Simulation summary

SevenNet-0 (machine-learned potential) predicts that the (100) surface of monoclinic Zr$_4$AgCu intermetallic (space group C2/m, no. 12) (thickness t = 17.1 Å) has a surface energy per unit area of 1.78 J m-2. PBEsol gives As replacing Si (As$_{\mathrm{Si}}$) in orthorhombic WGeSi (space group Cmcm, no. 63) (1 of 12 replaced) (remark: doubtful: it includes the strain energy of another functional's geometry) a ΔE$_{sub}$ of 0.98 eV. PBEsol gives a neutral H interstitial in LiSb (space group P4/mmm) (32-atom cell, Li-rich) (remark: doubtful) a formation enthalpy of 0.71 eV. PBEsol+D3(BJ) gives Bi replacing Sn (Bi$_{\mathrm{Sn}}$) (next to 3 Se and 3 Te) in trigonal ordered SnSSe$_{0.5}$Te$_{0.5}$ (space group P3m1, no. 156) (with 25% bismuth and -0.75% equibiaxial strain parallel to (0001) in the ordered crystal's frame) a N(E) within ~0.4 eV of E$_F$ of 0.310 states/eV per atom.